Compound & Space group & Case & Functional & Remark & Result \\
\hline
MoO3 & Pna21 & interstitial O, in the growth that favours it most & r²SCAN with HSE06 band edges & further charges may be stable & formation energy with Fermi level at valence band top (charge +2) -0.39 eV; formation energy with Fermi level at valence band top (charge +1) 1.03 eV \\
tetragonal ScZrFeRh intermetallic & P4mm & - & r²SCAN+SOC & - & orbital moments (spins along c, Fe) 0.016 μB; orbital moments (spins along a, Fe) 0.018 μB; orbital moments (spins along a, Rh) 0.012 μB \\
triclinic copper indium aluminum selenide Cu$_{4}$In$_{3}$AlSe$_{8}$ & P1 & - & r2SCAN & - & hole polaron mass 0.72 m_e \\
ZrIr & Cmcm & - & r2SCAN & - & quadrupole coupling size (Ir) 197 MHz; highest NQR line (Ir) 105 MHz \\
LuAgSe2 & P212121 & - & r2SCAN & - & rms displacement along one axis at 0 K (Ag) 0.055 Å; rms displacement along one axis at 0 K (Lu) 0.036 Å; rms displacement along one axis at 0 K (Se) 0.043 Å \\
rhombohedral BaMn(BO$_{3}$)$_{2}$ & R$\bar{3}$ & - & r²SCAN+SOC & - & orbital moments (spins along c, Mn) -0.015 μB; orbital moments (spins along a, Mn) -0.016 μB \\
orthorhombic CsRbAs$_{2}$P & Fmmm & - & r²SCAN+rVV10 shifted to the HSE06 gap & - & refractive index at 589 nm 2.16 \\
LaFe9Si4 & I4/mcm & neutral Si vacancy, Si-rich & r2SCAN & ends as Fe on Si's site, 3.9 Å from a vacancy of Fe & defect formation energy 2.4 eV \\
Au2(SeO3)2(SeO4) & Cmc21 & O vacancy, site 4a at 0 0.29 0.81 & HSE06 & further charges may be stable & transition level above valence band (+2/0) 0.64 eV; transition level below conduction band (+2/0) 2.03 eV \\
monoclinic lanthanum iridium sulfide La$_{4}$Ir$_{2}$S & C2/m & - & r2SCAN & - & field gradient Vzz (Ir) -8.08 ×10²¹ V/m²; field gradient's asymmetry (Ir) 0.21; quadrupole coupling size (Ir) 159 MHz; highest NQR line (Ir) 80.3 MHz \\
orthorhombic YCo$_{2}$Ga$_{3}$ intermetallic & Cmcm & - & r²SCAN+SOC & - & magnetic anisotropy constant 0.012 MJ/m³; magnetic anisotropy energy 0.0036 meV per magnetic atom \\
PbTe(100) [Fm$\bar{3}$m] with a MgSe$_{2}$(100) [Pa$\bar{3}$] overlayer & - & - & r²SCAN+rVV10 with HSE06 band edges & this method missed its lab check & conduction offset (film less substrate) 1.52 eV \\